When the etch reaction CoCl2(s) + 2 C2H6(g) → Co(C2H5)2(g) + 2 HCl(g) of bulk CoCl2 (R-3m) is calculated with r2SCAN+rVV10 (remark: another spin state is close in energy), the overall reaction energy, normalized per atom removed is 6.10 eV.